F-43m phase of BP with C-for-B substitution at 6.25% of the B positions (doping level 2.7×10²¹ cm⁻³), periodic array of neutral dopants, at the undoped r2SCAN lattice, no spin-orbit coupling by HSE06 on r2SCAN geometries (remark: not checked against measurements) => doping-induced shift of the lowest level of the split conduction band edge -0.271 eV, spectral weight of the lowest level formed by splitting of the conduction band edge Ec 89 %, doping-induced energy shift of the second level from the bottom of the split CB edge manifold 0.611 eV, spectral weight carried by the second-lowest level arising from the conduction-band-edge splitting 9 %